According to r2SCAN+D3(BJ), C10H14O4Pt (#2) (at 4 GPa) has an electron band mass of 2.02 m₀.
At the r²SCAN level, Na3TeF (#221) (+1% biaxial strain in the (001) plane) shows an electron band mass of 0.26 m₀.
According to SOGGA, C2H7N3S2 (P-1) (at 2 GPa) has an electron band mass of 1.42 m₀.
According to r2SCAN+D3(BJ), In2GaTeSe2 (Cm) has an electron band mass of 0.12 m₀.
At the r2SCAN+rVV10 level, XeF2 (I4/mmm) shows an electron band mass of 1.53 m₀.
At the rVV10 level, C7H4Cl2O (P21) (+3% biaxial strain in the (001) plane, other dimensions held) shows an electron band mass of 3.38 m₀.
At the HSE level, Li2GeCl4 (#139) shows an electron band mass of 0.23 m₀.
At the GGA-PBEsol level, TiCdSi2O7 (#5) (remark: doubtful) shows an electron band mass of 1.89 m₀.
At the r²SCAN level, 51R-silicon carbide (#160) (+3.6% uniaxial strain along [0001]) (remark: doubtful: the result may have an error that comes from the set-up or the analysis) shows an electron band mass of 0.60 m₀. Experimentally, unstrained SiC (6H, P63mc) has an electron mass of 0.69 m_e.
At the rVV10 level, SnH2Br2 (#15) shows an electron band mass of 0.43 m₀.
According to GGA-PBEsol, Ti2LaKO6 (#38) (remark: doubtful) has an electron band mass of 0.60 m₀.
According to r2SCAN+rVV10, HfSn2Se5S (#8) has an electron band mass of 0.84 m₀.
According to GGA-PBEsol, TiYNO2 (#24) has an electron band mass of 0.75 m₀.
At the r²SCAN level, AlIn3P3Sb (#6) (remark: doubtful: the gap is so narrow that the bands may be inverted) shows an electron band mass of 0.09 m₀.
At the HSE06+D3 level, I2Br (C2) (+0.5% uniaxial strain along [100]) (remark: doubtful: it relaxed to a cell whose proportions differ from the given one's by over 8%) shows an electron band mass of 1.00 m₀.
According to GGA-PBEsol, AlInCu2O4 (#10) (-1% biaxial strain in the (100) plane) has an electron band mass of 0.57 m₀.
According to GGA-PBEsol, KB2SbO6 (#148) has an electron band mass of 0.84 m₀.
According to SCAN, PbInTlCaCl6 (#146) (on the lattice of CaTlInPbBr6) has an electron band mass of 0.78 m₀.
At the AK13 level, CaCu2GeS4 (I-42m) (remark: doubtful) shows an electron band mass of 1.49 m₀.
According to HSE, Ba2Sr4N3H3 (C2/m) has an electron band mass of 0.58 m₀.
According to HSE, lead orthogermanate (Pb2GeO4) (#139) (at 16 GPa) has an electron band mass of 0.26 m₀.
At the r²SCAN level, CuPS3 (P42/mnm) shows an electron band mass of 2.05 m₀.
According to HSE, ZnFr4P2 (#166) has an electron band mass of 0.23 m₀.
At the HSE level, CuNaBrI (#156) shows an electron band mass of 0.26 m₀.
At the r2SCAN+D3(BJ) level, Pt4Zr3As4 (#121) (on the lattice of Zr3Pt4Sb4) shows an electron band mass of 0.12 m₀.
According to DFT-LDA, Ca5P8 (C2/m) (-1% biaxial strain in the (001) plane) has an electron band mass of 0.47 m₀.
At the r²SCAN level, ScCs2I5 (#123) (-1.5% uniaxial strain along [001]) (remark: doubtful) shows an electron band mass of 2.50 m₀.
According to GGA-PBEsol, copper niobate (CuNb2O6) (#12) (remark: not the ground state; doubtful: the gap is so narrow that the bands may be inverted) has an electron band mass of 2.19 m₀.
According to r2SCAN+D3(BJ)-ATM, C18H8N4O2 (#12) (-2% uniaxial strain along [100]) (remark: doubtful) has an electron band mass of 2.55 m₀.
According to r2SCAN+D3(BJ), phosphorus (P) (#166) has an electron band mass of 0.44 m₀. Experiment gives P (black phosphorus, Cmce) an electron mass of 0.33 m_e (single crystal, cyclotron mass, field perpendicular to ac plane, 10.4 meV, cyclotron resonance).
At the WC level, monoclinic aluminum niobate (+0.75% uniaxial strain along [010]) shows an electron band mass of 1.24 m₀.
According to mBEEF, NaClF (#139) (-0.8% biaxial strain in the (110) plane) has an electron band mass of 1.16 m₀.